CuGaCl₄ (P2/m); HSEsol; calculated band gap 2.26 eV
GeCSi₁₀ (Cm), +3.38% shear, axes [010] and [001]; DFT (LDA) (remark: doubtful: the gap is so narrow that the bands may be crossed or inverted); calculated smallest direct gap 0.068 eV
gamma-GaSe (R3m), +2% biaxial strain in the (0001) plane; SevenNet-0+D3(BJ) (machine-learned potential); lowest optical phonon at the zone centre (negative if imaginary) 42.65 cm⁻¹
corundum-type gallia, +2% strain applied along the [0001] axis; DFT (r2SCAN); hole mass (harmonic mean over directions) 1.301 m_e; energy relative to the unstrained cell 3.661 meV/atom; uniaxial stress, positive in tension 6.124 GPa